DFT results

Task: estimate the r2SCAN result for a (112)-oriented surface of Al$_{3}$H$_{4}$F$_{5}$ in No. 15.
Answer: E$_{surf}$ 0.8 J m-2

Task: estimate the PBEsol result for a (20$\bar{1}$)-oriented surface of Nb$_{6}$O in No. 12.
Answer: E$_{surf}$ 2.4 J m-2

Task: estimate the r2SCAN result for a (001)-oriented surface of W$_{6}$OsTiBa$_{16}$O$_{40}$ in No. 8 (remark: may be polar).
Answer: E$_{surf}$ 0.6 J m-2

Q: What does r2SCAN give for the (001) surface of W4Ni5Pt3 in P2 (no spin)?
A: The E$_{surf}$ is 2.4 J m-2.